{"compound": "C₁₈H₄₈Si₄Sn", "space_group": "R3, #146", "method": "HSE", "computed direct gap Eg^dir [eV]": 5.44, "computed band gap with SOC [eV]": 5.30, "computed lowest direct bandgap including spin-orbit interaction [eV]": 5.36}
{"compound": "C₂₆H₃₆Cd₂N₂Se₆", "space_group": "P1̄, #2", "method": "r²SCAN+rVV10", "average volume of nitrogen atoms by Bader partitioning [Å3]": 7.3, "average volume of hydrogen atoms by Bader partitioning [Å3]": 6.5, "average volume of cadmium atoms by Bader partitioning [Å3]": 20.4, "average volume of carbon atoms by Bader partitioning [Å3]": 10.8, "average volume of selenium atoms by Bader partitioning [Å3]": 35.2}
{"compound": "RbSrRuO₃", "space_group": "C2/m, #12", "method": "r²SCAN shifted to the HSE06 gap", "n(589 nm) nearly ⊥ bc": 2.24, "n(589 nm) at 10° from c": 2.25, "refractive index for 589 nm light polarised parallel to the b-axis": 2.76}
{"compound": "Y2NiPd", "space_group": "Pmc21", "method": "r²SCAN", "L*": 78, "CIELAB a*": 0.00, "b*": 4, "chroma C*": 4}
{"compound": "ScTi5C6", "space_group": "C2/m", "method": "r²SCAN", "average volume of scandium atoms by Bader partitioning [Å3]": 8.4, "average volume of titanium atoms by Bader partitioning [Å3]": 7.9, "average volume of carbon atoms by Bader partitioning [Å3]": 13.0}
{"compound": "C₆H₁₃Cl₂NO", "space_group": "P1̄, #2", "method": "r²SCAN+rVV10", "shortest H–N distance [Å]": 1.06, "shortest C–H distance [Å]": 1.09, "shortest C–O distance [Å]": 1.42, "shortest C–Cl distance [Å]": 1.81, "shortest H–Cl distance [Å]": 1.97}
{"compound": "Ba₃TeSe₂", "space_group": "P3̄m1, #164", "method": "r²SCAN+rVV10", "density of states effective mass for electrons [m_0]": 1.0, "effective density of states in the conduction band at 300 K [per cm³]": 2.5e+19, "energy distance from the lowest conduction band to the next [eV]": 1.31, "hole effective mass mh* [m_0]": 0.98, "mdh* [m_0]": 1.6, "effective density of states in the valence band at 300 K [per cm³]": 5.1e+19}
{"compound": "LaZn₂Al₂", "space_group": "I4/mmm, #139", "method": "r²SCAN", "unscreened intraband plasma energy [eV]": 4.78, "smallest principal value of unscreened ħω_p [eV]": 3.83, "lowest-energy plasmon [eV]": 13.36, "solar absorptance αs (opaque) [%]": 40, "VLT (10 nm film) [%]": 18, "spectral width of the indefinite-permittivity range [eV]": 0.00}
{"compound": "Fe₂PtCu", "space_group": "I4/mmm, #139", "method": "r²SCAN", "ρλ along the worst axis [×10⁻¹⁶ Ω m²]": 8.97, "current spin polarization [%]": 47}
{"compound": "Ra2CaC6O6N6", "space_group": "R-3", "method": "r²SCAN", "Bader partial charge averaged over Ra sites [e]": 1.71, "Bader partial charge averaged over Ca sites [e]": 1.66, "Bader partial charge averaged over C sites [e]": 1.83, "Bader partial charge averaged over O sites [e]": -1.34, "Bader partial charge averaged over N sites [e]": -1.34}
{"compound": "Ca2NbVO6", "space_group": "P21/c", "method": "r²SCAN+U", "average volume of calcium atoms by Bader partitioning [Å3]": 11.4, "average volume of niobium atoms by Bader partitioning [Å3]": 8.8, "average volume of vanadium atoms by Bader partitioning [Å3]": 7.7, "average volume of oxygen atoms by Bader partitioning [Å3]": 12.8}
{"compound": "ScMg₂In₅", "space_group": "I4/mmm, #139", "method": "r²SCAN", "Bader partial charge averaged over Sc sites [e]": 1.39, "Bader partial charge averaged over Mg sites [e]": 1.36, "Bader partial charge averaged over In sites [e]": -0.82}